First-principles data

M-phase (P21/c) HfO₂ (1̄01) film with 8 layers of metal ions and vacuum on both sides, with 1 HF taken up on each face per 35 Å² cell | r²SCAN+rVV10 (remark: not checked against measurements) | ⟨q_Bader⟩ of cations in cation layer 1 (surface layer = 1, average of both faces): 2.65 e | ⟨q_Bader⟩ of cations in cation layer 2 (surface layer = 1, average of both faces): 2.66 e | ⟨q_Bader⟩ of cations in cation layer 3 (surface layer = 1, average of both faces): 2.65 e | ⟨q_Bader⟩ of cations in cation layer 4 (surface layer = 1, average of both faces): 2.65 e
clean Cu(111) surface, reaction [C6H6N]* + HfCp2Cl2 → Cl* + [C6H6N]Hf(C5H5)2Cl (HfCp2Cl2 = dichlorobis(cyclopentadienyl)hafnium) at a full inhibitor layer of aniline (bound by aniline → C6H6N* + ½ H2; 5.4 per nm²), less one molecule per cell,, 1.48 nm² cell | r²SCAN+rVV10 (remark: a surface atom is drawn up, over an unknown barrier; an inhibitor lifts off the surface, over an unknown barrier; an unconfirmed saddle) | r‡(Hf–N) for the reacting atoms: 2.24 angstrom | r‡(Hf–Cl) for the reacting atoms: 3.34 angstrom | r‡(Cl–Cu) for the reacting atoms: 2.19 angstrom | r‡(N–Cu) for the reacting atoms: 2.08 angstrom
α-cristobalite SiO₂(101) surface with 4.9 single silanol groups per nm², N atom (in a molecule with no bond to the surface; bonded to H, C and N; donating an H bond to O) of intact adsorbed 1,2,4-triazole, coverage 0.61 per nm² | r²SCAN on r²SCAN+rVV10 geometries | Bader charge on N in the ground state: -0.92 e | N Bader charge (core-hole state, incl. hole charge): -0.99 e | screening electrons gained by the adsorbate with the core hole (Bader count, which overstates charge transfer): 0.11
clean C54-TiSi₂(001), S atom (bonded to H and C, and to Ti of the surface) of intact adsorbed EtSH, coverage 0.64 per nm² | r²SCAN ΔSCF on r²SCAN+rVV10 geometries (remark: not checked against measurements; the thin slab distorts; the surface is metastable, as it has a lower form) | core-level S 2p3/2 binding-energy shift (relative to S bonded to H and C in gaseous EtSH, after adding the adsorbate-free surface's work function): -1.46 eV | initial-state part of the S 2p3/2 shift (relative to S bonded to H and C in gaseous EtSH, after adding the adsorbate-free surface's work function): 1.40 eV | final-state (screening) part of the S 2p3/2 shift (relative to S bonded to H and C in gaseous EtSH, after adding the adsorbate-free surface's work function): -2.86 eV
vacant O site near the boundary between non-crystalline HfO₂ and non-crystalline In₂O₃, 1.6 Å into the amorphous In2O3 from interface 2, total charge 0, reaction: the O vacancy + H2 → 2 H on its cations | r²SCAN + harmonic transition-state theory (remark: one path at one site in one model; may include a change elsewhere in the stack; only H's modes are counted; no tunnelling; not checked against measurements) | reverse H/D kinetic isotope effect at 125 °C: 2.3 | reverse H/D kinetic isotope effect at 400 °C: 1.7
clean Ru(0001) surface, N atom (bonded to H and 2 Si) of intact adsorbed SiMe3(NHSiMe3), coverage 0.99 per nm² | r²SCAN ΔSCF on r²SCAN+rVV10 geometries (remark: not checked against measurements; at best metastable, as a reacted form is lower) | core-level N 1s binding-energy shift (relative to N bonded to H and 2 Si in gaseous SiMe3(NHSiMe3), after adding the adsorbate-free surface's work function): -0.63 eV | initial-state part of the N 1s shift (relative to N bonded to H and 2 Si in gaseous SiMe3(NHSiMe3), after adding the adsorbate-free surface's work function): 1.33 eV | final-state (screening) part of the N 1s shift (relative to N bonded to H and 2 Si in gaseous SiMe3(NHSiMe3), after adding the adsorbate-free surface's work function): -1.96 eV
Mo(NH₃)Cl₅* → Mo(NH₃)Cl₄* + Cl* on the Mo/N-terminated β-Mo₂N(001) surface | r²SCAN+rVV10//rev-vdW-DF2 (remark: the same calculation in rev-vdW-DF2 missed its lab check; may include the slab's own magnetism; further bonds break past the saddle) | E_a from the adsorbed reactant: 0.91 eV
borophosphosilicate glass with three B and two P to 14 Si (modelled as Si28B6P4O75), reaction B-O + HF → B-F + H-O of one molecule with one B-O bond, at one 1.35 Å bond picked for a low product, with the attacked B bonded to 3 O, and the leaving O to 1 B and 1 Si at an angle of 134° to the bond | r²SCAN on r²SCAN+rVV10 geometries (remark: the same calculation in r2SCAN+rVV10 missed its lab check on reaction energies; the glass is a bond-switching model; the attacked bond doesn't fully break) | net reaction energy E_rxn (reference: molecule in vacuum and empty glass matrix, negative values favorable): -1.00 eV
wet chemical oxidation of the Ge-Si bond in SiGe (cluster model Ge(OH)₂F-SiH₃) by HO₂⁻ in water, 3 further explicit waters, etchant at 1 mol/L, multistep oxidation | PBE0-D3(BJ)/SMD//B3LYP-D4 (remark: this method missed its lab check) | Gibbs energy of the fourth transition state relative to the separated reactants (Si-O forms and 2 H transfers, 25 °C): -12.8 kJ/mol | Gibbs energy of the fourth intermediate relative to the separated reactants (with the bond broken and nothing in its place, 25 °C): -36.0 kJ/mol | Gibbs energy of the fifth transition state relative to the separated reactants (Si-O breaks and H transfer, 25 °C): -33.4 kJ/mol | Gibbs energy of the fifth intermediate relative to the separated reactants (with the bond broken and nothing in its place, 25 °C): -80.1 kJ/mol | Gibbs energy of the sixth transition state relative to the separated reactants (Ge-O forms, O-O breaks and H transfer, 25 °C): -14.3 kJ/mol | G(product complex) − G(separated reactants) at 25 °C: -464.8 kJ/mol
beta-silicon carbide, Co dopant on a Si site (Co_Si), charge +1, no free-carrier scattering, 1e20 defects/cm³ | HSE06 (partly with r²SCAN force constants) + T-matrix and Boltzmann transport (remark: the same calculation in r2SCAN missed its lab check on dopants that give free carriers; the defect's scattering is probably a little low; may not be converged in the phonon mesh; from a small supercell, whose images affect the defect strongly) | lattice thermal conductivity at 300 K with a boundary scattering length of 20 nm: 30.9 W/m·K | lattice thermal conductivity at 300 K with a boundary scattering length of 100 nm: 70.0 W/m·K | lattice thermal conductivity at 300 K with a boundary scattering length of 1000 nm: 134 W/m·K
near-interface C dangling bond with three Si neighbours in SiO₂ on the polar 4H-SiC surfaces, 0.8 Å into the 4H-SiC from interface 2, the C face, (000-1), of 4H-SiC against SiO2, total charge 0, reaction: C-H + H2O → C-OH + H2 | HISS + transition-state theory with a kT/h prefactor (remark: one path at one site in one model; an end point may not be fully relaxed; the reactants have a lower arrangement; not checked against measurements) | log10 of the ZPE-corrected forward rate constant in s⁻¹ at 125 °C: -67.2 | log10 of the ZPE-corrected forward rate constant in s⁻¹ at 400 °C: -34.2
2D In₂Se₃ (monolayer, structure type α-In₂Se₃), relaxed from a polar start, fourfold metal below and sixfold above | r2SCAN (remark: not checked against measurements) | VB edge position relative to E_vac on the upper side: -6.712 eV | energy of the conduction band bottom with the top-side vacuum level set to zero: -5.516 eV
Zn in place of one Ir atom 3.8 Å below the Ir(100) surface | RPBE on rescaled rev-vdW-DF2 geometries (remark: the same calculation in rev-vdW-DF2 missed its lab check on pure metals; the real surface reconstructs, unlike this one) | substitution energy of Zn for Ir relative to bulk Zn and bulk Ir: 0.02 eV
platinum (Fm3̄m, No. 225), freestanding nanowire (growth direction [110], diameter 0.74 nm), 8 atoms per repeat, 300 K, current along the wire | r²SCAN on rescaled PBEsol geometries (remark: not checked against measurements; functionals differ widely on its moments; another spin state competes) | ballistic conductance G_b with E_F shifted by -0.2 eV: 6.53 G₀ | ballistic conductance G_b with E_F shifted by -0.1 eV: 6.85 G₀ | ballistic conductance G_b with E_F shifted by +0.1 eV: 7.84 G₀ | ballistic conductance G_b with E_F shifted by +0.2 eV: 7.25 G₀
gas-phase reaction Te(NHMe)2 → TeH(NHMe) + HN=CH2 | transition-state theory on ωB97M-V//PBE0-D3(BJ) (remark: not checked against measurements) | log10[k∞(200 °C)/s⁻¹]: -10.4 | log10[k∞(300 °C)/s⁻¹]: -6.3 | log10[k∞(400 °C)/s⁻¹]: -3.3
aqueous-phase conversion of [Zn(C₃H₃O₄)(H₂O)₅]⁺ to [Zn(C₃H₂O₄)(H₂O)₄] with release of H₂O and H⁺, ligand, in any protonation state: malonate | ωB97M-V/SMD//B3LYP-D4 with 12 explicit outer waters (remark: this method missed its lab check; the method's mean absolute error on like measurements is 1.6 log units) | dissociation constant (pKa, 25 °C): 0.2 | ΔG°_rxn(25 °C): 1.0 kJ/mol
bare (111) slab of bixbyite-phase In₂O₃, O atom (in ClMoO2; bonded to Mo, and to In of the surface; one of 2 alike) of reacted MoO2Cl2 (split into ClMoO2 (on In and O) and Cl (on In)), coverage 0.56 per nm² | HSE06 ΔSCF on r²SCAN+rVV10 geometries (remark: its lab check passed, but had no case like this; other products may be lower) | O 1s BE (vs. E_vac of the adsorbate-free surface, one-point calibration to experiment): 536.51 eV | O 1s binding energy shift relative to the substrate peak: 1.61 eV
amorphous InGaZnO4, H atom (neighbours In at 1.72 Å (which has 4 O), Zn at 1.84 Å (5 O); nearest O at 2.50 and 2.63 Å; H at 2.21 Å) at an O vacancy holding two H (charge 0; as two H on metals; the missing O was bonded to 1 In and 2 Ga; nearest metals Ga at 2.0 Å, Ga at 2.0 Å, In at 2.4 Å, Zn at 2.9 Å and Zn at 3.0 Å) | HSE06 on r²SCAN geometries (remark: such values missed their lab check, which had only other elements; a learned potential made the glass) | ²H NMR quadrupolar coupling parameter C_Q: 0.087 MHz | quadrupolar asymmetry parameter η_Q: 0.10
the gas-phase abstraction Ru(PhEt)(chd) + CH3 → Ru(cyclo[C(CHCH3)CHCHCHCHCH])(chd) + CH4, PhEt: ethylbenzene, chd: 1,3-cyclohexadiene | transition-state theory with Eckart tunneling on ωB97M-V//ωB97X-D3(BJ) (remark: not checked against measurements) | common logarithm of the high-pressure limiting rate coefficient in cm³ molecule⁻¹ s⁻¹ at 100 °C: -18.4 | common logarithm of the high-pressure limiting rate coefficient in cm³ molecule⁻¹ s⁻¹ at 200 °C: -17.5 | common logarithm of the high-pressure limiting rate coefficient in cm³ molecule⁻¹ s⁻¹ at 300 °C: -16.8 | common logarithm of the high-pressure limiting rate coefficient in cm³ molecule⁻¹ s⁻¹ at 400 °C: -16.2
fifth transition state in the aqueous cleavage of the Si-N bond of Si(NH2)(OH)2-NH2 (a cluster model of silicon nitride) by OH⁻, 3 further explicit waters, etchant at 1 mol/L, associative path; at this point: H transfer | ωB97M-V/SMD//B3LYP-D4 | Si-N Wiberg bond order (bond to the leaving group): 0.37 | q_IAO(central Si): 1.79 e | IAO charge on the leaving N: -0.77 e
cleavage of the Hf–O bond by aqueous F⁻ in the Hf(OH)₃-OHf(OH)₃ cluster model of HfO₂, 3 further explicit waters, etchant at 1 mol/L, a path on which the metal first binds the new group | ωB97M-V/C-PCM//B3LYP-D4 (remark: this method missed its lab check; the metal has fewer neighbors than in many solids, so may react far more easily than its film; the metal may hold too few waters; ωB97M-V's barriers on metals are below measured ones; forms with a further bridge, which can be much lower, were left out) | activation free energy at 25 °C (largest rise from the reactants or any earlier minimum): 71.4 kJ/mol | log10 of the pseudo-first-order Eyring rate constant per bond in s⁻¹ at 25 °C and 1 mol/L etchant: 0.3
the aqueous cleavage of the Si-Si bond of Si(SiH3)F2-SiH3 (a cluster model of silicon) by HF with acetic acid, 3 further explicit waters, etchant at 1 mol/L, its parts already together, associative path | ωB97M-V/SMD//B3LYP-D4 (remark: this method missed its lab check; no saddle was found, so a constrained structure stands in for it) | ΔE_el(TS2, Si–Si cleavage) vs. separated reactants: 19.9 kJ/mol
bare TiN(100), reaction Ru(dmbd)(CO)3 → Ru(dmbd)(CO)2* + CO* (Ru(dmbd)(CO)3 = tricarbonyl(2,3-dimethylbutadiene)ruthenium) at a full inhibitor layer of butylphosphonic acid (bound by BuPO3H2 → PC4H10O3* + ½ H2; 5.6 per nm²), less one molecule per cell,, 1.78 nm² cell, gas at 10 Pa | transition-state theory on rev-vdW-DF2//r²SCAN+rVV10 (remark: not checked against measurements; from a constrained structure, not a true saddle; its electronic state is in doubt; the final products' energy is unknown; with estimated vibrations) | log10 of the net rate per site in s⁻¹ at 150 °C, ignoring competing reactions: -55.6 | log10 of the net rate per site in s⁻¹ at 250 °C, ignoring competing reactions: -45.5 | log10 of the net rate per site in s⁻¹ at 350 °C, ignoring competing reactions: -38.6
amorphous phase of In-Ga-Zn-O with 1:4:1 cation stoichiometry, O atom (bonded to 2 Ga and 1 Zn; 2.93 Å from the defect) at an O vacancy holding one H (charge +1; as H on metal; the missing O was bonded to 3 Ga; nearest metals Ga at 1.8 Å, Ga at 2.3 Å, Ga at 2.8 Å, Ga at 3.0 Å and Ga at 3.1 Å) | r2SCAN (remark: not checked against measurements; a learned potential made the glass; without the cell's charged background, about 0.2 eV higher per unit of positive charge; with the core hole its sign may differ) | O 1s binding energy shift without final-state effects, relative to the O average in the defect-free film: 0.07 eV | defect-induced initial-state shift in the O 1s binding energy of the same atom: -0.09 eV